First-principles data

| crystal | symmetry | case | functional | remark | result | measured |
|---|---|---|---|---|---|---|
| tetragonal Al2SiSe | I-42d | - | DFT-LDA | - | orientationally averaged effective hole mass (harmonic average) 0.553 m0 | - |
| orthorhombic MgSc2Ta | Cmmm | - | HSE | - | volume per atom 22.1 A^3/atom | - |
| orthorhombic Mo3Al5 | Cmmm | - | r²SCAN | - | B0 169 GPa | - |
| monoclinic In6P4SbAs | Cm | (010) in-plane biaxial strain of +3%, no out-of-plane cell relaxation | GGA-PBEsol | - | minimum optical phonon frequency ω_min at the Γ point (imaginary modes negative) 37.17 cm^-1 | - |
| A15 Zr3Sn | - | - | GGA-PBEsol | - | volumetric mass density 7.559 g cm⁻³; average nearest-neighbor distance ⟨dNN⟩ 2.865 Å; lattice constant a 5.566 Å; average of the 12 shortest interatomic distances from the Sn site 3.111 Å | a = 5.634 Å (beta-W type, Guinier X-ray diffraction) |
| cubic Ta2WTi | Fm-3m | - | r²SCAN | - | volumetric mass density 14.44 g cm⁻³; average nearest-neighbor distance ⟨dNN⟩ 2.809 Å; lattice constant a 6.488 Å; average of the 8 shortest interatomic distances from the Ti site 2.809 Å | - |
| orthorhombic ordered Ge0.25Sn0.75Te0.75Se0.25 | Amm2 | - | HSE | - | calculated lowest direct bandgap 0.208 eV | - |
| rhombohedral LaNiCuGa | R3m | +3% uniaxial strain parallel to [1-100] | HSE | - | calculated energy gap 0.00 eV | - |
| monoclinic Cu2CdGeSe3Te | Cm | -1% uniaxial strain parallel to [010] | HSE | - | volume per atom 24.6 A^3/atom | - |
| LaAg2SnGe | I4mm | - | r²SCAN | - | volume per atom 22.8 A^3/atom | - |
| TiVMoSnS8 | P2/m | - | HSE06+D3(BJ) | - | calculated energy gap 0.00 eV | - |
| rhombohedral ordered Mg0.75Cd0.25Te0.25S0.75 | R3m | -1% uniaxial strain parallel to [11-20] | GGA-PBEsol | - | volume per atom 25.3 A^3/atom | - |
| triclinic ordered TaAs1.25P0.75 | P1 | - | DFT-LDA | - | enthalpy of formation -0.62 eV per atom | - |
| monoclinic CsRbThPbS4 | P2/m | - | HSE | - | enthalpy of formation -1.54 eV per atom | - |
| rhombohedral Mg2RuGa3 | R-3m | -1% isotropic strain within the (0001) plane | SevenNet-l3i5 (machine-learned potential) | without LO-TO splitting | highest optical phonon frequency at Γ 312 cm^-1 | - |
| orthorhombic GaAlBSb3 | Imm2 | - | DFT-LDA | - | minimum optical phonon frequency ω_min at the Γ point (imaginary modes negative) 53.27 cm^-1 | - |
| cubic Ba2BiTaO6 | Fm-3m | - | MACE-MPA-0 (machine-learned potential) | - | volume per atom 16.5 A^3/atom | - |
| ScInN2 | Cm | - | HSE | - | minimum optical phonon frequency ω_min at the Γ point (imaginary modes negative) 104.3 cm^-1 | - |
| monoclinic ScHfP2 | C2/m | - | GGA-PBEsol | - | volume per atom 17.7 A^3/atom | - |
| monoclinic Cu2GeS3 | Cc | +1.6% uniaxial strain along [001] | HISS | - | volume per atom 18.5 A^3/atom | - |
| Ba2Se5S | C2 | - | r²SCAN | - | volume per atom 32.2 A^3/atom | - |
| tetragonal Zr2TiAu | P4/mmm | - | GGA-PBEsol | - | minimum optical phonon frequency ω_min at the Γ point (imaginary modes negative) 91.22 cm^-1 | - |
| orthorhombic SnCSi | Imm2 | -1.2% isotropic strain within the (001) plane | GGA-PBEsol | - | minimum optical phonon frequency ω_min at the Γ point (imaginary modes negative) 84.14 cm^-1 | - |
| LuMgNO | P4/mmm | +1% biaxial strain in the (110) plane | GGA-PBEsol | doubtful | εs 47.3 | - |
| ZrAuAl2 | P4/mmm | on the lattice of ZrAuGa2 | r²SCAN | - | average nearest-neighbor distance ⟨dNN⟩ 2.886 Å; average of the 12 shortest interatomic distances from the Al site 2.913 Å | - |
| Heusler FeCo2Ge | Fm-3m | -0.8% uniaxial strain along [111] | MACE-MPA-0 (machine-learned potential) | - | minimum optical phonon frequency ω_min at the Γ point (imaginary modes negative) 190.7 cm^-1 | - |
| orthorhombic CN2OS2 | P212121 | at p = 2 GPa | rVV10 | - | minimum optical phonon frequency ω_min at the Γ point (imaginary modes negative) 59.42 cm^-1 | - |
| trigonal TaTi2SiC4 | P3m1 | - | PET-OMat-S (machine-learned potential) | without LO-TO splitting | highest optical phonon frequency at Γ 765 cm^-1 | - |
| rhombohedral ordered Ga0.6Al0.4P0.6As0.4 | R3m | - | HSE | - | average electron effective mass 0.34 m0 | - |
| Hf6NiPt | Pm-3 | - | MS1 | - | volume per atom 18.7 A^3/atom | - |
| rhombohedral magnesium cyanamide | R-3m | -1.6% uniaxial strain parallel to [11-20] | HLE16 | - | calculated lowest direct bandgap 5.407 eV | - |
| monoclinic KSbSe2 | C2/c | at the lattice parameters of KSbS2 | r2SCAN+rVV10 | - | calculated lowest direct bandgap 1.234 eV | - |